Formula & Symmetry & Theory & Remark & Ta2MnRu3–Nb2MnRu3 mixing energy (P4/mmm endmembers as reference) [meV atom⁻¹] \\
\hline
TaNbMnRu3 & I4/mmm, #139 & AM05 & doubtful: it includes the strain energy of another functional's geometry & 0.275 \\